Calculated properties

Q: What does ωB97X-D3(BJ) give for gaseous Se(SiH3)2 (name: bis(silyl)selenium)?
A: The centre-to-ligand Se–Si distance is 2.265 Å and the θ(Si–Se–Si) is 92 deg.